DFT results

Compound	Symmetry	System	Method	Remark	Result	experiment
h-BN	P63/mmc	+4.5% shear strain between [0001] and [1-100]	rev-vdW-DF2	doubtful: the differences between the cells may be largely numerical noise or rounding	minimum optical phonon frequency ω_min at the Γ point (imaginary modes negative) 82.38 cm⁻¹	-
MnMgSe2	Cm, no. 8	-	DFT-PBEsol	not the ground state	ΔE_f -0.70 eV per atom	-
Pd2Co3Fe	P2/m, no. 10	-	DFT-r2SCAN	-	average volume per atom 12.6 A^3/atom	-
IrPS	P213	+3.6% uniaxial strain along [001]	DFT-PBEsol	-	minimum optical phonon frequency ω_min at the Γ point (imaginary modes negative) 132.3 cm⁻¹	-
SnVS3Se	Pm, no. 6	-	DFT (LDA)	doubtful: it relaxed to a cell whose proportions differ from the given one's by over 8%	calculated band gap 0.00 eV	-
Ac4Se3STe2	Cm	+1% uniaxial strain along [010]	DFT-HSE06	-	calculated direct band gap 3.032 eV	-
SbP	P-3m1, no. 164	-	r²SCAN+D3(BJ)	-	average volume per atom 27.6 A^3/atom	-
GeSi11	Pmm2, no. 25	-	DFT (LDA)	-	minimum optical phonon frequency ω_min at the Γ point (imaginary modes negative) 90.93 cm⁻¹	-
ZnPb3STe2Se	Pm, no. 6	ε_[001] = +1.2%, uniaxial	DFT-r2SCAN	-	calculated direct band gap 1.063 eV	-
Be3ZnSeTe3	R3m	-	DFT-HSE06	-	calculated direct band gap 2.450 eV	-
SrBaSi	F-43m, no. 216	-	DFT (LDA)	without LO-TO splitting	ω_max(Γ) 182 cm⁻¹	-
Mg3NSb	Pm-3m	-0.8% biaxial strain in the (001) plane	DFT-r2SCAN	-	average volume per atom 16.2 A^3/atom	-
InGaAl2Sb2As2	Cm	+2.4% uniaxial strain along [010]	DFT-PBEsol	-	E_strained − E_unstrained 3.653 meV/atom; uniaxial stress σ (positive in tension) 1.783 GPa	-
Ga3TlSr2P4	Cm, no. 8	-	DFT-PBEsol	doubtful: it relaxed to a cell whose proportions differ from the given one's by over 8%	ΔE_f -0.59 eV per atom	-
Cu3Sc	Fm-3m, no. 225	in the ScZn3 lattice	DFT-r2SCAN	-	near-Fermi-level density of states (DOS, window half-width ≈ 0.2 eV) 0.628 states/eV per atom; average Fermi velocity 5.482 10⁵ m/s	-
NiPtRuTa	Pmmm, no. 47	-	DFT-HSE06	-	calculated band gap 0.00 eV	-
PtCaSiGe2	I4mm, no. 107	(110)-plane biaxial strain: -1.2%	SCAN	-	near-Fermi-level density of states (DOS, window half-width ≈ 0.2 eV) 0.296 states/eV per atom; E_strained − E_unstrained 2.388 meV/atom; mean biaxial stress (tension positive) -1.731 GPa	-
Pb3Sn2Si3	R3m, no. 160	-	DFT-HSE06	-	near-Fermi-level density of states (DOS, window half-width ≈ 0.2 eV) 0.315 states/eV per atom	-
ZnAuPdLa	R3m, no. 160	in the LaPdCuZn lattice	SevenNet-l3i5 (machine-learned potential)	without LO-TO splitting	ω_max(Γ) 209 cm⁻¹	-
SrClBr	R-3m, no. 166	-	B3PW91	-	calculated direct band gap 6.582 eV	-
2H-GaS	-	initial space group P63/mmc	r²SCAN+D3(BJ)	-	ΔE_f -0.82 eV per atom	formation enthalpy = -194.1 kJ/mol (298 K)
NaMoCl6	R-3	-	DFT-PBEsol	-	minimum optical phonon frequency ω_min at the Γ point (imaginary modes negative) 59.83 cm⁻¹	-
Zn2AlSbSO5	P1, no. 1	in the ScZn2SbSO5 lattice	DFT-r2SCAN	doubtful	static k value 22.2	-
MoHgO4	C2/c, no. 15	ε_[100] = +2.4%, uniaxial	DFT-PBEsol	without LO-TO splitting	ω_max(Γ) 901 cm⁻¹	-